Crystal	Space group	System	Method	Remark	E_form [eV/atom]
TaW4ZrN6	P-6m2, No. 187	-	HSE	doubtful: it includes the strain energy of another functional's geometry	-0.5
Ni4Cu3In3	P2/m	-	HSE	doubtful: it includes the strain energy of another functional's geometry	0.0
In2Al4As5Sb	P3m1	-	HSE	doubtful: it includes the strain energy of another functional's geometry	-0.5
Mn6Ge2P	P-62m, No. 189	FM state	HSE	doubtful: it includes the strain energy of another functional's geometry	0.2